Computed values

When Al₄InP₂Sb₃ (No. 44) (uniaxial ε_[001] = +1.5%, ε⊥ = 0) is calculated with DFT-PBEsol, the average electron effective mass is 0.13 m₀.
When the Mn-Co-Al-Cd compound MnCo₄Al₂Cd (No. 47) (same cell size and shape as MnCo₄Al₂In) is calculated with r2SCAN+rVV10, the calculated band gap is 0.0 eV.
We ran HSEsol on Ti8Si2C3N (Cm) (+3% shear strain between [001] and [010]) and found that its calculated band gap is 0.0 eV.
When Ti₂Sb₂TeSe (No. 44) is calculated with DFT-r2SCAN, the DOS near EF (about ±0.2 eV) is 0.200 states/eV per atom.
When Ba2CoZnSe6 (Fm-3m) is calculated with DFT-r2SCAN, the enthalpy of formation is -0.9 eV/atom.
We ran SevenNet-0 (machine-learned potential) on the Hf-Ni-Zn-Al compound Hf₂Ni₄ZnAl (No. 164) and found that its elastic constant C44 is 35.02 GPa, its Poisson's ratio (Hill) is 0.392, its longitudinal sound speed in the polycrystalline material is 4.595 km s⁻¹, its shear sound speed (polycrystalline) is 1.933 km s⁻¹ and its Debye temperature from elastic constants is 267.2 K.
When the magnesium copper silver iodide MgCuAgI₄ (No. 39) is calculated with DFT-HSE06, the calculated density is 4.593 g/cm³, the average nearest-neighbor distance is 2.707 Å, the a-axis length is 9.092 Å, the b is 8.975 Å and the unit-cell parameter c is 12.47 Å.
When V₃WSi₂C₆ (No. 156) (P3m1 ordering, 8% unlike pairs) is calculated with DFT-r2SCAN (remark: doubtful: the average over energy may be far from the value at the Fermi level itself, and can even change the other way), the DOS near EF (about ±0.4 eV) is 0.469 states/eV per atom.
When the zirconium titanium silicide Zr₂Ti₃Si₄ (No. 14) is calculated with PET-OMAD-S (machine-learned potential), the bulk modulus K is 137 GPa.
When the strontium zirconium oxide Sr₄Zr₃O₁₀ (No. 139) (uniaxial ε_[110] = +2%, ε⊥ = 0) is calculated with DFT-HSE06, the calculated band gap is 4.7 eV.
We ran vdW-DF-cx on the niobium oxide NbO₂ (No. 12) (remark: doubtful: it includes the strain energy of another functional's geometry) and found that its total energy with respect to the I41/a structure is 53.60 meV/atom.
We ran DFT-HSE06 on the lithium lanthanum iron oxide LiLa₂FeO₆ (No. 148) (-0.75% [0001] uniaxial strain) (remark: not the ground state) and found that its volume is 11 Å^3/atom.
When the W-Co-Pt compound WCoPt₂ (No. 139) (AFM stacking of FM (101) layers) is calculated with DFT-r2SCAN (remark: doubtful: it includes the strain energy of another functional's geometry), the energy difference ΔE relative to the calculation started from ferromagnetic (FM) order is -61.70 meV per Co atom.
When Si₂H₆Zn (No. 14) is calculated with DFT-r2SCAN, the calculated lowest direct band-gap energy E_dir is 3.166 eV.
When Bi₂Se₂Te (No. 160) ((0001) in-plane biaxial strain of +2%) is calculated with HSE06+D3, the lattice strain Δd/d0 of the (0001) planes is -2.051 %.
When the cobalt nickel antimonide CoNi₂Sb₈ (No. 2) is calculated with BEEF-vdW, the DOS near EF (about ±0.4 eV) is 0.520 states/eV per atom.